Computed values

Q: What does optPBE-vdW give for cubic Nb<sub>3</sub>Pd (Pm-3n)?
A: The E<sub>form</sub> is -0.1 eV/atom.

Task: estimate the DFT-PBEsol result for trigonal NaCaLaBr<sub>6</sub> (P3).
Answer: isotropic shear modulus μ (Hill approximation) 15.07 GPa, Young's modulus (Voigt–Reuss–Hill average) 39.58 GPa, elastic constant C<sub>11</sub> 51.31 GPa, elastic constant C<sub>12</sub> 22.90 GPa and elastic constant C<sub>13</sub> 30.18 GPa